Computed values

With r2SCAN, we obtain for WMoRuNi in Pmm2 (-1.6% uniaxial strain along [010]) a lattice parameter a of 2.773 Å, a b-axis length of 4.253 Å, a c of 4.703 Å, a D_calc of 13.16 g/cm^3, an average nearest-neighbor distance ⟨dNN⟩ of 2.634 Å and a shortest center-to-vertex distance in the W coordination polyhedron of 2.652 Å.
With RPA@r²SCAN, we obtain for InB₃N₂P₂ in Pmm2 a formation energy from the elements of 0.06 eV per atom.
With PBEsol, we obtain for TiNbPd₄ in C2/m (on the lattice of TiVPd4) an average nearest-neighbor distance ⟨dNN⟩ of 2.692 Å and an average Nb-site bond length (12 nearest neighbors) of 2.721 Å.
Calculations on NbW₂S₅Te in Cm (-1.5% biaxial strain in the (010) plane) with r²SCAN+D3(BJ) yield a near-Fermi-level density of states (DOS, window half-width ≈ 0.2 eV) of 0.338 states/eV per atom, a total energy per atom referenced to zero strain of 3.949 meV/atom and a mean biaxial stress (tension positive) of -2.052 GPa.
With PBEsol, we obtain for BaPb₄Te₅ in Immm an atomic volume of 35.1 Å3/atom.
Calculations on Zr6RuSi2 in P-62m with PBEsol yield a frequency of the lowest Γ-point optical mode (negative values denote imaginary frequencies) of 109.3 1/cm.
Calculations on Zr₅Au₄Co in P4/mmm with PBEsol yield a D_calc of 11.82 g/cm^3, an average nearest-neighbor distance ⟨dNN⟩ of 2.884 Å, a lattice parameter a of 3.076 Å, a c of 19.34 Å and a mean distance between the Au site and its first-shell neighbors of 3.062 Å.
Calculations on HfNAt in Pmmn with vdW-DF2 yield an atomic volume of 27.2 Å3/atom.
With rev-vdW-DF2, we obtain for Ta₃W₂Mo₃ in Pmmm a formation energy from the elements of -0.13 eV per atom.
With PBEsol, we obtain for BaFePtP₂ in F222 (-3% uniaxial strain along [110]) a near-Fermi-level density of states (DOS, window half-width ≈ 0.4 eV) of 0.674 states/eV per atom, a largest on-site spin moment of 0.000 μB, a total energy per atom referenced to zero strain of 1.046 meV/atom and a uniaxial tensile stress (negative in compression) of -1.223 GPa.
Calculations on SrAg2SnS3Se in P2 with HSE06 yield a calculated bandgap of 1.06 eV.
With r²SCAN+D3(BJ)-ATM, we obtain for Mg2Sc6O in Fm-3m (-3.6% biaxial strain in the (001) plane) an atomic volume of 19.8 Å3/atom.
With HSE06, we obtain for FeBiO₄ in I4₁/a (at 6 GPa) (remark: doubtful: the run may have ended in a false, metastable or unconverged electronic or spin state) a net spin moment of 0.52 μ_B/atom.
With PET-OMat-S (machine-learned potential), we obtain for Cr2Pd3Ir3 in Fmmm an atomic volume of 14.2 Å3/atom.
With HSE06, we obtain for Ti₂Se₃ in R3̄m (remark: doubtful: it includes the strain energy of another functional's geometry) a formation energy from the elements of -1.14 eV per atom.
With LDA, we obtain for Ga₄As₃Bi in P4̄3m an atomic volume of 24.6 Å3/atom.